Calculated properties

Task: estimate the LDA result for Li4Cd2CS2 (P4/mmm, No. 123).
Answer: calculated band gap 0.00 eV